1. Ba2CuAuO4 (C2/m): DFT-HSE06 calculated smallest direct gap 2.709 eV, hole mass (harmonic mean over directions) 1.259 m_e, shear modulus (Hill average) 27.95 GPa, Young's modulus (Hill average) 75.13 GPa, Poisson's ratio (Hill average) 0.344, longitudinal speed of sound in a polycrystal 4.039 km/s
2. PbCd₃S₄ (Cm), +2% biaxial strain in the (100) plane: DFT (LDA) calculated smallest direct gap 1.506 eV
3. MgHgZn₂Se₄ (I-42m): B1WC calculated smallest direct gap 1.814 eV
4. Ga5As3Se3 (Pmm2), on the lattice of Ga5P3Se3: GLLB-SC calculated smallest direct gap 1.625 eV [measured: unstrained Ga2.5As1.5Se1.5 (alloy, sphalerite, F-43m): band gap 1.6 eV (conductivity and Hall vs temperature)]
5. PdF4 (Fdd2): DFT-r2SCAN calculated smallest direct gap 1.317 eV
6. InAl₃P₃N (P3m1): DFT-HSE06 calculated smallest direct gap 0.275 eV
7. BaTiO3 (Amm2), +1.12% shear strain between [100] and [001]: DFT-HSE06 calculated smallest direct gap 4.285 eV [measured: unstrained BaTiO3 (tetragonal, P4mm): smallest direct gap 3.05 eV (single crystal, 298 K, from k^2 extrapolation, optical absorption edge)]
8. AgAlSeTe (I2₁2₁2₁): r²SCAN+D4 calculated smallest direct gap 1.591 eV